Calculated properties

Sr2Cd2SiGe (P4mm) | HSE06 | density of electronic states g(E) within roughly 0.2 eV on either side of the Fermi level 0.160 states/eV per atom | Voigt–Reuss–Hill shear modulus 30.49 GPa | VRH Young's modulus 74.86 GPa | single-crystal elastic constant C11 88.94 GPa | single-crystal elastic constant C12 21.57 GPa | single-crystal elastic constant C13 28.12 GPa
intermetallic Ba2AuCu (Fm-3m, No. 225) | SCAN | density of electronic states g(E) within roughly 0.2 eV on either side of the Fermi level 0.854 states/eV per atom
intermetallic MgYAu2Cd2 (P-3m1, No. 164) | LDA | density of electronic states g(E) within roughly 0.2 eV on either side of the Fermi level 0.482 states/eV per atom
yttrium tin sulfide Y2SnS (R-3m, No. 166) | LDA | density of electronic states g(E) within roughly 0.2 eV on either side of the Fermi level 0.578 states/eV per atom | average vF 4.468 10⁵ m/s | Voigt–Reuss–Hill shear modulus 27.44 GPa | VRH Young's modulus 74.41 GPa | single-crystal elastic constant C11 115.7 GPa | single-crystal elastic constant C12 54.60 GPa
intermetallic WNi2 (Immm, No. 71) | WC | density of electronic states g(E) within roughly 0.2 eV on either side of the Fermi level 0.608 states/eV per atom | average vF 4.121 10⁵ m/s
C40 TaSi2 (P6422) | optB88-vdW | density of electronic states g(E) within roughly 0.2 eV on either side of the Fermi level 0.361 states/eV per atom
intermetallic NiPt3 (Pm-3m, No. 221), on the lattice of TaPt3 | r2SCAN+SOC | density of electronic states g(E) within roughly 0.2 eV on either side of the Fermi level 1.411 states/eV per atom | largest on-site spin moment 1.072 μB | maximum absolute m_orb over all atomic sites 0.093 μB
Ta2Pd (I4/mmm) | N12 | density of electronic states g(E) within roughly 0.2 eV on either side of the Fermi level 0.873 states/eV per atom | average vF 3.947 10⁵ m/s
Ta4ZnC2S (P-6m2, No. 187) | SG4 | density of electronic states g(E) within roughly 0.2 eV on either side of the Fermi level 0.438 states/eV per atom
CuAl2-type Ta2Ni (I4/mcm, No. 140), -1.5% biaxial strain in the (001) plane | HSE06 | density of electronic states g(E) within roughly 0.2 eV on either side of the Fermi level 0.731 states/eV per atom | E(ε) − E(0) 11.07 meV per atom | average in-plane stress (tensile positive) -7.683 GPa
BaCaNi2Ru2Ge4 (C222) | r2SCAN | density of electronic states g(E) within roughly 0.2 eV on either side of the Fermi level 0.368 states/eV per atom
calcium copper fluoride CaCuF6 (R-3, No. 148), +0.8% biaxial strain in the (0001) plane | r2SCAN+D3(BJ)-ATM (remark: doubtful: the average over energy may be far from the value at the Fermi level itself, and can even change the other way) | density of electronic states g(E) within roughly 0.2 eV on either side of the Fermi level 0.646 states/eV per atom